Simulation summary

At the r²SCAN level, NbPd8Zn2 (space group C2/m) shows an optical dielectric constant (real part, 633 nm) of -1.9 and an imaginary part of the dielectric constant at a wavelength of 633 nm of 35. According to r²SCAN, Ga6AuSr (space group No. 123) has a Fermi-level DOS including spin-orbit effects of 0.29 per eV per atom. According to r²SCAN, WCo3Ni4 (space group I4/mmm) has a plasma frequency of 3.65 eV, a r.m.s. Fermi speed of 2.83 ×10⁵ m/s, an interconnect figure of merit ρλ of 12.4 ×10⁻¹⁶ Ω m², a lowest plasma frequency ωp of 2.39 eV, a largest intraband plasma frequency of 4.13 eV and a product of resistivity and electron mean free path along the most favourable axis of 9.75 ×10⁻¹⁶ Ω m². According to r²SCAN+U, Rb3VP2O8 (space group No. 164) has a valence-band separation Ev1 − Ev2 within the VBM spin channel of 0.13 eV.